Compound & System & Theory & Remark & Result \\
\hline
Ge substituting for one Ti atom at a depth of 1.8 Å in Si-terminated C54 TiSi2(111) & a < b < c setting, Ge relaxes off-site & RPBE on rescaled rev-vdW-DF2 geometries & the same calculation in rev-vdW-DF2 missed its lab check on pure metals; the clean surface is partly reconstructed & substitution energy of Ge for Ti relative to bulk Ge and bulk Ti 2.90 eV; energy of the impurity at this site relative to the same kind of site 4.7 Å deep (negative means more stable here) -1.30 eV \\
Al2SiO5 film on the GaN(0001) substrate & O atom (bonded to 2 Al at 1.67 to 1.68 Å with an angle of 150°; 3.3 Å into the amorphous Al2SiO5 from the interface at the Ga face (0001) of GaN) in a stack & PBEsol ΔSCF on HSE06 geometries & atoms' shifts narrowly missed their lab check; one small model of the interface & O 1s binding energy shift relative to the average inside the amorphous Al2SiO5 -1.57 eV; O 1s binding-energy shift in the initial-state approximation, referenced to the mean line inside the amorphous Al2SiO5 layer -1.30 eV; O 1s binding-energy shift due to final-state effects (reference: average line inside the amorphous Al2SiO5 film) -0.27 eV \\
B out-diffusion at the Cu(111) surface & 2.0 B/nm², most stable site at 2.15–4.3 Å depth → most stable site at depth ≤ 2.15 Å & rev-vdW-DF2 & not checked against measurements & overall energy barrier without zero-point correction 0.97 eV; ΔE_ZPE (transition state minus initial state) -0.04 eV; pre-exponential factor at 300 °C 1e+13 s⁻¹ \\
vacancy-compensated Sr-doped Pca2₁ HfO2, Sr on 3.12% of cation sites and vacancies on 1.56% of O sites & (111) film, equibiaxial strain +2%, one SQS realization (Hf31SrO63), lowest unconstrained path found for polarization switching in 32 f.u. & r2SCAN+rVV10 & not checked against measurements; the path passes a structure below both polar states & ferroelectric switching barrier 34.3 meV per formula unit \\
amorphous InGaZnO4 & O atom (of a hydroxyl; neighbours Ga at 1.96 Å (which has 4 O), Zn at 2.03 Å (4 O), Zn at 2.32 Å (4 O); H at 0.974 Å; 0.97 Å from the defect) at an O vacancy holding two H (charge +2; as one H on metal and a hydroxyl; the missing O was bonded to 1 Ga and 3 Zn; nearest metals Zn at 1.8 Å, Zn at 1.9 Å, Zn at 2.7 Å, Ga at 3.1 Å and In at 3.4 Å) & HSE06 ΔSCF on r2SCAN geometries & a learned potential made the glass; without the cell's charged background, about 0.2 eV higher per unit of positive charge & XPS chemical shift ΔEb of the O 1s level relative to its mean in the defect-free film 2.01 eV \\
the gas-phase dissociation AlBr3(thf) → AlBr3 + THF & thf: tetrahydrofuran & r2SCAN-D4//ωB97X-D3(BJ) & not checked against measurements & D_0 1.53 eV \\
amorphous SiO2 film surface with an areal OH density of 4.1/nm² & reaction MoOF4 → MoOF3* + F* at a full inhibitor layer of (dimethylamino)trimethylsilane (bound by SiMe3(NMe2) + H* → SiC3H9* + C2H7N; 2.8 per nm²), less one molecule per cell,, 1.45 nm² periodic slab, gas held at 10 Pa & transition-state theory on HSE06-D3(BJ)//r2SCAN+rVV10 & not checked against measurements; an unconfirmed saddle; one patch of a glass that a learned potential made; the slab has a lower form; with estimated vibrations & lg(k/s⁻¹) for the reaction starting from the adsorbed state, 400 °C 5.4 \\
amorphous 4:2:3 indium-gallium-zinc oxide & O atom (bonded to 1 In and 2 Ga; 3.14 Å from the defect) at interstitial H (charge -1; as a hydroxyl; nearest metals Ga at 2.3 Å, Zn at 2.5 Å, Zn at 2.5 Å, Zn at 2.5 Å and Ga at 2.6 Å) & HSE06 on r2SCAN geometries & such values missed their lab check; a learned potential made the glass; it may ionize in a larger cell; metals trap two of the electrons, and in HSE06 such forms are almost never as stable as charge +1 & ¹⁷O NMR quadrupolar coupling parameter C_Q -4.33 MHz \\